TaPt2Al5 (space group I4/mmm), on the lattice of TaNi2Al5; MACE-MPA-0 (machine-learned potential); Hill-averaged shear modulus GH 95.31 GPa; Young's modulus (Voigt–Reuss–Hill average) 255.5 GPa; elastic tensor component C11 342.7 GPa; elastic tensor component C12 205.5 GPa; elastic tensor component C13 229.3 GPa; elastic tensor component C33 402.1 GPa
Sn9Si7 (space group P3m1), +0.75% biaxial strain in the (0001) plane; r²SCAN; DOS within ~0.4 eV of EF 0.136 states/eV per atom; strain energy per atom 1.178 meV atom⁻¹; half-trace of the in-plane stress tensor (compression negative) 0.874 GPa
MgNa2SnSe4 (space group I-4); HSE (remark: doubtful: it relaxed to a cell whose proportions differ from the given one's by over 8%); conduction-band effective mass 0.29 m0
AlB3As4 (space group R3m), +3% uniaxial strain along [1-100]; HSE; computed VBM–CBM gap 0.65 eV